First-principles data

1. an O vacancy with added N near the interface of amorphous Al2O3 on amorphous InGa3Zn2O8, 1.1 Å into the amorphous InGa3Zn2O8 from interface 1: r²SCAN (remark: one site in one model; shallow levels aren't counted; the passivant doesn't stay bonded at the defect; includes a wider rearrangement of the stack; a more oxidized form may be more stable; its depth differs with its charge) stable charge with the Fermi level at the VBM of amorphous InGa3Zn2O8 5 e